compound  system  theory  remark  mean adsorption energy per H atom (H taken from gaseous ½ H2, negative if exothermic) [eV]
layer of atomic H on the Cu(111) surface  H at a coverage of 15.8 × 10¹⁸ atoms m⁻²  rev-vdW-DF2  this method missed its lab check on pure metals  -0.13
a layer of atomic H on the stepped Mo(321) surface  14.4 H atoms/nm²  BEEF-vdW on rescaled rev-vdW-DF2 geometries  the same calculation in rev-vdW-DF2 missed its lab check on pure metals  -0.51
layer of atomic H on the Al-terminated θ-CuAl2(001) surface  H at a coverage of 9.6 × 10¹⁸ atoms m⁻²  BEEF-vdW on rescaled rev-vdW-DF2 geometries  the same calculation in rev-vdW-DF2 missed its lab check on pure metals  -0.01